bare W(110), full inhibitor layer of butylsilane (bound by SiH3(nBu) → SiC4H11* + ½ H2), 1.48 nm² cell, 4.7 molecules per nm² | RPBE//r2SCAN+rVV10 (remark: r2SCAN+rVV10 missed its lab check on layers' densities and losses; a denser layer of further products may form) | mean reaction energy per molecule: -1.41 eV | reaction energy of putting back the most weakly held molecule: -0.69 eV
a shorted capacitor of tetragonal (P4mm) PbTiO3 (001) between Pt(001) electrodes, 16 cation planes thick, ending in TiO2 below and PbO above, fcc Pt strained to fit the film, abrupt single-domain model | PBEsol on r2SCAN+rVV10 geometries (remark: not checked against measurements) | energy difference between the polarities (polarized up minus down): -0.95 J/m²
amorphous gallium-zinc oxide (2:1 Ga:Zn), Ga atom (bonded to 6 O; 3.88 Å from the defect) at interstitial H (charge -1; as H on metal; nearest metals Zn at 1.7 Å, Zn at 1.8 Å, Zn at 1.9 Å, Ga at 3.1 Å and Ga at 3.5 Å) | r²SCAN (remark: such values missed their lab check; a learned potential made the glass; usually not the lowest form at this charge; includes a lasting rearrangement of the glass) | quadrupole coupling C_Q of ⁷¹Ga: -22.8 MHz | field-gradient asymmetry η: 0.81
gas-phase dissociative ionization e⁻ + SiH2(NMe2)2 → SiH2(NMe2)⁺ + NMe2 + 2 e⁻ | ωB97M-V//ωB97X-D3(BJ) (remark: not checked against measurements) | thermochemical threshold energy at 0 K: 10.18 eV
the gas-phase dissociative ionization e⁻ + TiOI2 → TiOI⁺ + I + 2 e⁻ | B2GP-PLYP-D3(BJ)//ωB97X-D3(BJ) (remark: not checked against measurements; includes a large, rough spin-orbit shift) | thermochemical threshold energy at 0 K: 10.93 eV
adsorbate-free Ru(0001), N atom (in C6H14NSi; bonded to 2 C and Si) of reacted SiH3(NiPr2) (split into C6H14NSi (on Ru) and 3 × H (on Ru)), adsorption density 0.99 nm⁻² | r2SCAN on r2SCAN+rVV10 geometries (remark: other products may be lower) | Bader charge of N (ground state): -1.56 e | Bader charge of N (with the core hole, counting its charge): -1.35 e | adsorbate's gain of Bader electrons with the core hole (which overstates the charge transfer): 0.78
(110) slab in vacuum with 10 cation layers cleaved from bulk rock-salt MgO (space group Fm-3m), 2×2 cell, with 2 × (O replaced by 2 F) on each face per 50 Å² cell | r2SCAN+rVV10 (remark: not checked against measurements) | surface energy (mean of both faces, relative to the crystal and free HF and H2O at 0 K): 0.2 J/m2 | energy relative to the bulk rock salt (Fm-3m) phase and free HF and H2O at 0 K: 34.7 meV per cation | energy change from the bare film (per O replaced by 2 F, taking up HF and giving off H2O, negative if favorable): -3.836 eV | magnitude of the difference between its faces' vacuum levels: 0.00 eV | change in ionisation energy from the bare film (from the bulk band edge, mean of both faces): 1.86 eV
gaseous Si(nPr)F2, name: difluoro(propyl)silicon | binary-encounter-Bethe (BEB) theory on Hartree-Fock orbitals with an ωB97M-V threshold (remark: not checked against measurements) | peak total electron-impact ionization cross section: 12.0 Å² | electron energy at the peak of the ionization cross section: 84 eV
the reaction Mo((CH3)3CN)2(N(CH3)2)2* → Mo((CH3)3CN)(N(CH3)2)2* + (CH3)3CN* on Mo(110) precovered with 1.1 (CH3)3CN per nm², 1.75 nm² cell | harmonic transition-state theory on r2SCAN+rVV10//rev-vdW-DF2 (remark: the same calculation in rev-vdW-DF2 missed its lab check on clean surfaces' barriers; only an estimate, as no saddle converged; may be too fast, as any rise to the separated fragments isn't counted) | log10 of the reaction probability per collision from the gas (300 °C, if the layer doesn't block it): 0.0
layered hexagonal phase of GaN with a boron cation fraction of 8.33%, constrained to stay flat, in-plane cell vectors of the wurtzite phase's (0001) plane scaled by +1% biaxial strain, one special quasi-random Ga44B4N48 cell | GGA-PBEsol (remark: not checked against measurements) | lattice constant a: 3.161 Å | lattice constant c: 5.102 Å
HF adsorbed on Rh(111) | optB88-vdW//rev-vdW-DF2 (remark: the same calculation in rev-vdW-DF2 missed its lab check on binding energies) | harmonic free energy of adsorption at 10 Pa (200 °C): 0.67 eV | harmonic free energy of adsorption at 10 Pa (300 °C): 0.85 eV | harmonic free energy of adsorption at 10 Pa (400 °C): 1.02 eV
the reaction SiCl3F* → SiCl3* + F* on Si-terminated C54-TiSi2(111) | r2SCAN+rVV10//rev-vdW-DF2 (remark: not checked against measurements) | reaction energy (each species adsorbed separately): -0.20 eV
gaseous Ge(tBu)Cl3⁻, doublet, anion of: (tert-butyl)trichlorogermane | ωB97X-D3(BJ) | Ge-C distance (center to ligand): 2.015 Å | shortest Ge-Cl distance (center to ligand): 2.239 Å | longest Ge-Cl distance (center to ligand): 2.396 Å | smallest C-Ge-Cl angle: 99 degrees | largest C-Ge-Cl angle: 102 degrees | smallest Cl-Ge-Cl angle: 103 degrees
CH3NC(CH3)NC* + O* → CH2NC(CH3)NC* + OH* on Ir(111) | rev-vdW-DF2 | C-H distance in the transition state (breaking bond): 1.33 Å | H-O distance in the transition state (forming bond): 1.39 Å | magnitude of the transition state's imaginary frequency (rigid slab): 1331 cm-1 | net Bader charge on the adsorbate in the transition state: -1.07 e | zero-point correction to the forward barrier: -0.16 eV
a-InGaZnO4 (cooling rate 3 K/ps), In atom (bonded to 6 O; 2.82 Å from the defect) at interstitial H (charge -1; as a hydroxyl; nearest metals Zn at 2.3 Å, Ga at 2.3 Å, In at 2.5 Å, Ga at 2.8 Å and In at 2.8 Å) | r²SCAN (remark: not checked against measurements; a learned potential made the glass; it may ionize in a larger cell; metals trap two of the electrons, and in HSE06 such forms are almost never as stable as charge +1; without the cell's charged background, about 0.2 eV higher per unit of positive charge; with the core hole its sign may differ) | initial-state In 1s binding-energy shift (relative to its element's mean in the defect-free film): -0.19 eV | initial-state In 1s binding-energy shift (relative to the same atom without the defect): -0.07 eV
the gas-phase dissociative ionization e⁻ + ReOCl3 → ReCl3 + O⁺ + 2 e⁻ | B2GP-PLYP-D3(BJ)//ωB97X-D3(BJ) (remark: not checked against measurements) | thermochemical threshold energy at 0 K: 20.25 eV
pair of neutral Si and V atoms in vacuum, different orbitals for different spins, lowest state found | scalar-relativistic r2SCAN | expectation value of S² (0.45 Å apart): 0.76 | expectation value of S² (0.5 Å apart): 0.76 | expectation value of S² (0.6 Å apart): 0.76 | expectation value of S² (0.7 Å apart): 3.76 | expectation value of S² (0.8 Å apart): 4.03 | expectation value of S² (0.9 Å apart): 3.81
outward hopping of O at the Si termination of Mo3Si(110), O_sub → O_ads between lowest-energy sites, starting depth ≤ 2.15 Å, weakest-bound of 3 adatoms per cell (4.4 nm⁻²), the rest coadsorbed | r2SCAN+rVV10 + harmonic transition-state theory on rescaled rev-vdW-DF2 geometries and vibrations (remark: not checked against measurements; a host atom moved far off its site; the saddle leads to a state with a displaced host atom) | log10 of the rate constant in s⁻¹ (200 °C): 11.7 | log10 of the rate constant in s⁻¹ (300 °C): 11.9 | log10 of the rate constant in s⁻¹ (400 °C): 12.0
water-induced Si-C bond scission in the Si(CH2SiH3)2(OH)-CH2SiH3 cluster model of SiC or SiCO in aqueous solution, 3 further explicit waters, in pure water, an alternative to the lowest path found, dissociative path | ωB97M-V/C-PCM//B3LYP-D4 (remark: this method missed its lab check; rough, as a constrained structure stands in for a saddle) | Gibbs energy barrier at 25 °C (largest rise from the reactants or any minimum reached first): 208.5 kJ/mol
cubic In2O3, S(O), total magnetization (μB): 0 for q = +2, 1 for q = +1 | HISS (remark: a lower electronic state was found; one charge is never the lowest (negative U); such barriers missed their lab check, and real ones can be far lower) | classical capture barrier from the configuration-coordinate curves (electron capture at charge +2): 0.33 eV
Sn in place of Ti at the head-to-tail 90° domain wall on (101) in tetragonal PbTiO3, charge 0, defect at (0.5, 0.5, 0.5) of the non-polar parent's cell, one defect per 89 Å² of wall | PBEsol on r2SCAN+rVV10 geometries (remark: not checked against measurements; a lower bound) | highest overall climb for the wall to pass the defect (easier direction): 0.177 eV | highest overall climb for the wall to pass the defect (harder direction): 0.177 eV | barrier for the same area of wall without the defect: 0.047 eV
amorphous In-Zn oxide (In:Zn = 1:2), In atom (bonded to 6 O; 3.34 Å from the defect) at an O vacancy holding two H (charge 0; as two H on metals; the missing O was bonded to 4 In; nearest metals In at 2.3 Å, In at 2.6 Å, In at 2.6 Å, In at 2.8 Å and Zn at 3.0 Å) | r²SCAN (remark: such values missed their lab check, which had only other elements; a learned potential made the glass; the sign means little, as η is near 1) | quadrupole coupling C_Q of ¹¹⁵In: 200 MHz | field-gradient asymmetry η: 0.91
Sn5La3 in Cmcm, geometry optimized at the r²SCAN level, axis convention b < a < c | GGA-PBEsol | product ρλ of resistivity and mean free path (constant mean free path, along a): 30.4 ×10⁻¹⁶ Ω m² | product ρλ of resistivity and mean free path (constant mean free path, along b): 30.3 ×10⁻¹⁶ Ω m² | product ρλ of resistivity and mean free path (constant mean free path, along c): 21.1 ×10⁻¹⁶ Ω m² | product ρλ of resistivity and mean free path (constant mean free path, from the conductivity's mean over directions): 26.5 ×10⁻¹⁶ Ω m²
W(C6H6)(CO)3 in solid form, P21/m molecular crystal with 2 formula units in the primitive unit cell | rev-vdW-DF2 (remark: this method missed its lab check on differences between like compounds; melting and decomposition are ignored; this method overstates metal-organics' vapor pressures, on average over tenfold; a very soft mode may overstate the entropy and pressure; this functional's sublimation energies depend on the pseudopotentials) | log10 of the vapor pressure in Pa (25 °C): -3.0 | log10 of the vapor pressure in Pa (100 °C): 0.6 | log10 of the vapor pressure in Pa (150 °C): 2.4 | log10 of the vapor pressure in Pa (200 °C): 3.7 | sublimation temperature at a vapor pressure of 1 Torr: 416 K